{"compound": "calcium amide", "space_group": "No. 12", "method": "r2SCAN+rVV10", "magnetic moment [μ_B/atom]": 0.00}